Crystal & Space group & Case & Functional & Remark & Result \\
\hline
MgPd2Au5 & Pbam & Ag substituting for Pd, 1 in 8 & MS-B86bl & - & DOS near E$_F$ (about ±0.4 eV) 0.279 states/eV per atom \\
Au$_3$Ag$_7$ & P$\bar{1}$, no. 2 & platinum incorporated on the gold sublattice (next to 10 Ag and 2 Au), 1 in 9 & hybrid DFT (HSE06) & doubtful & DOS near E$_F$ (about ±0.4 eV) 0.210 states/eV per atom \\
MgLa4Zn & P4/mmm & neutral Mg-on-Zn antisite, 24-atom cell & DFT (LDA) & - & DOS near E$_F$ (about ±0.4 eV) 1.153 states/eV per atom \\
Ca$_3$Sc$_2$HfAs$_6$ & C2/m, no. 12 & - & r²SCAN+SOC & - & DOS near E$_F$ (about ±0.4 eV) 0.418 states/eV per atom \\
TaNb$_{14}$Sb & P4/mmm, no. 123 & - & AM05 & - & DOS near E$_F$ (about ±0.4 eV) 1.185 states/eV per atom \\
IrCuAl$_2$ & Cmme, no. 67 & - & vdW-DF3-opt1 & - & DOS near E$_F$ (about ±0.4 eV) 0.097 states/eV per atom \\
Sc2Zr3Zn2 & R3m & - & BEEF-vdW & doubtful: the average over energy may be far from the value at the Fermi level itself, and can even change the other way & DOS near E$_F$ (about ±0.4 eV) 0.786 states/eV per atom \\
Sc$_4$AsSbBi$_2$ & P2/m, no. 10 & tellurium incorporated on the antimony sublattice, 1 in 4 & DFT-PBEsol & - & DOS near E$_F$ (about ±0.4 eV) 0.292 states/eV per atom \\
ScTi$_2$VO$_6$ & R3, no. 146 & neutral titanium-on-scandium antisite defect, 40-atom cell & DFT-PBEsol & - & DOS near E$_F$ (about ±0.4 eV) 0.456 states/eV per atom; spin polarization near E$_F$ -6.54 %; total spin moment per cell 6.942 Bohr magnetons; maximum spin magnetic moment on a single atom 1.706 Bohr magnetons \\
CaYIr$_2$Ga & C2, no. 5 & neutral gallium vacancy, 35-atom cell & hybrid DFT (HSE06) & - & DOS near E$_F$ (about ±0.4 eV) 0.324 states/eV per atom \\
Ti$_3$NTe & Cmcm, no. 63 & tungsten incorporated on the titanium sublattice (site 2 of 2), 1 in 18 & optB88-vdW & - & DOS near E$_F$ (about ±0.4 eV) 0.680 states/eV per atom \\
Ti$_4$MoC$_4$N & R$\bar{3}$m, no. 166 & - & SG4 & - & DOS near E$_F$ (about ±0.4 eV) 0.339 states/eV per atom \\